First-principles data

Sr6SeS5 (C2/m), N on S's site, site 4h at 0 0.17 0.5; r²SCAN+rVV10 with HSE06 band edges; number of unpaired spins in charge state +2: 1; number of unpaired spins in charge state +1: 2; number of unpaired spins in charge state 0: 1; number of unpaired spins in charge state -1: 0.00
β-strontium cyanamide, P at the N position; r²SCAN with HSE06 band edges; number of unpaired spins in charge state +1: 1; number of unpaired spins in charge state 0: 0.00
La2OSeF2 (R-3m), F antisite on the Se site; r²SCAN with HSE06 band edges (remark: further charges may be stable); number of unpaired spins in charge state +1: 0.00; number of unpaired spins in charge state 0: 1
Ga4As3P (P-43m), interstitial P; r²SCAN with HSE06 band edges; number of unpaired spins in charge state +1: 0.00; number of unpaired spins in charge state 0: 1; number of unpaired spins in charge state -1: 0.00
Cd2OSe (I-42d), Se antisite on the Cd site; r²SCAN with HSE06 band edges (remark: further charges may be stable); number of unpaired spins in charge state +2: 0.00; number of unpaired spins in charge state +1: 1
SrGa2Ge2O8 (P21/c), Mg at the Ga position, Wyck. 4e, frac. coords [0.43, 0.08, 0.73]; r²SCAN with HSE06 band edges; number of unpaired spins in charge state +1: 2; number of unpaired spins in charge state 0: 1; number of unpaired spins in charge state -1: 0.00
Sr6Y2Ga4O15 (C2), Li at the Sr position, Wyckoff site 2a, x = 0, y = 0, z = 0; r²SCAN with HSE06 band edges (remark: further charges may be stable); number of unpaired spins in charge state 0: 1; number of unpaired spins in charge state -1: 0.00
TlTaS3 (Pnma), P at the S position, 4c lattice site at (0.31, 0.25, 0.5) in reduced coordinates; r²SCAN with HSE06 band edges; number of unpaired spins in charge state +3: 0.00; number of unpaired spins in charge state +2: 1; number of unpaired spins in charge state +1: 0.00; number of unpaired spins in charge state -1: 0.00